According to r²SCAN, an ordered substitutional alloy with O occupying 1/16 of the Si sites in Si (Fd-3m) (uncharged Imm2 Si15O, stretched in the [111] direction, transverse and shear stresses relaxed) (remark: the cell distorts with no load, and only one orientation of that was followed) has a separation of the neighboring silicon atoms pulled apart most under tensile loading to 0% strain of 2.349 Å, a separation of the neighboring silicon atoms pulled apart most under tensile loading to 1% strain of 2.364 Å, a separation of the neighboring silicon atoms pulled apart most under tensile loading to 2.5% strain of 2.387 Å, a separation of the neighboring silicon atoms pulled apart most under tensile loading to 5% strain of 2.431 Å, a separation of the neighboring silicon atoms pulled apart most under tensile loading to 7.5% strain of 2.481 Å and a separation of the neighboring silicon atoms pulled apart most under tensile loading to 10% strain of 2.538 Å.